Formula & Space group & Method & CIELAB lightness L* & CIELAB a* & b* coordinate in CIELAB colour space & Chroma in the CIE L*a*b* colour space \\
\hline
InIr₄La₂As₃ & P-4m2, tetragonal & DFT (r2SCAN) & 73 & 2 & -1 & 2 \\
BiSn₂Ag & R-3m, rhombohedral & r2SCAN+rVV10 & 93 & 0.00 & 5 & 5 \\
Ca2Pd4InSi3 & P-4m2 & DFT (r2SCAN) & 85 & -5 & 8 & 10 \\
Mg₄LaCa & Imm2, orthorhombic & DFT (r2SCAN) & 86 & -1 & 8 & 8 \\
AlBa₂Ge₃ & Fmmm, orthorhombic & DFT (r2SCAN) & 70 & -8 & 1 & 8 \\
Al₄Pt₃RhY₂ & P-4m2, tetragonal & DFT (r2SCAN) & 79 & 3 & 6 & 6 \\
Ga₄PdNiY₂ & Amm2, orthorhombic & DFT (r2SCAN) & 77 & 1 & 5 & 5 \\
In₃NiCa₃Ge₂ & P-62m, hexagonal & DFT (r2SCAN) & 81 & -1 & 8 & 8 \\